{"formula": "ScZrN2", "sg": "R-3m", "xc": "DFT-r2SCAN", "electronic density of states at the Fermi level N(E_F) [per eV per atom]": 0.24}
{"formula": "tetragonal Fe₆CoSi", "sg": "No. 123", "xc": "DFT-r2SCAN", "electronic density of states at the Fermi level N(E_F) [per eV per atom]": 0.53}
{"formula": "orthorhombic Sc₂NiSi", "sg": "No. 38", "xc": "DFT-r2SCAN", "electronic density of states at the Fermi level N(E_F) [per eV per atom]": 0.52}
{"formula": "CoPd", "sg": "P4/mmm", "xc": "DFT-r2SCAN", "electronic density of states at the Fermi level N(E_F) [per eV per atom]": 0.71}
{"formula": "monoclinic La₃Ni₇Ge₄", "sg": "No. 12", "xc": "DFT-r2SCAN", "electronic density of states at the Fermi level N(E_F) [per eV per atom]": 0.57}
{"formula": "cubic YbMgTl₂", "sg": "No. 225", "xc": "DFT-r2SCAN", "electronic density of states at the Fermi level N(E_F) [per eV per atom]": 0.29}
{"formula": "orthorhombic CaMg₇Ni₅", "sg": "No. 44", "xc": "DFT-r2SCAN", "electronic density of states at the Fermi level N(E_F) [per eV per atom]": 0.50}
{"formula": "monoclinic PtVTe₄", "sg": "No. 12", "xc": "r2SCAN+rVV10", "electronic density of states at the Fermi level N(E_F) [per eV per atom]": 0.38}
{"formula": "rhombohedral Y₇OsBr₁₂", "sg": "No. 148", "xc": "r2SCAN+rVV10", "electronic density of states at the Fermi level N(E_F) [per eV per atom]": 0.20}
{"formula": "rhombohedral Ba₂Sr₂Zn₃", "sg": "No. 166", "xc": "DFT-r2SCAN", "electronic density of states at the Fermi level N(E_F) [per eV per atom]": 0.90}
{"formula": "trigonal LaMgCu₂Zn₂", "sg": "No. 164", "xc": "DFT-r2SCAN", "electronic density of states at the Fermi level N(E_F) [per eV per atom]": 0.65}
{"formula": "tetragonal Sc₁₂Mg₃Zr", "sg": "No. 123", "xc": "DFT-r2SCAN", "electronic density of states at the Fermi level N(E_F) [per eV per atom]": 0.91}
{"formula": "monoclinic Nb₅Se₈", "sg": "No. 12", "xc": "r2SCAN+rVV10", "electronic density of states at the Fermi level N(E_F) [per eV per atom]": 0.28}
{"formula": "hexagonal Ce₃MnBi₅", "sg": "No. 193", "xc": "r2SCAN+rVV10", "electronic density of states at the Fermi level N(E_F) [per eV per atom]": 0.65}
{"formula": "hexagonal Mg₄IrPdIn₂", "sg": "No. 187", "xc": "DFT-r2SCAN", "electronic density of states at the Fermi level N(E_F) [per eV per atom]": 0.48}
{"formula": "Mg3Rh2", "sg": "I4/mmm", "xc": "DFT-r2SCAN", "electronic density of states at the Fermi level N(E_F) [per eV per atom]": 0.36}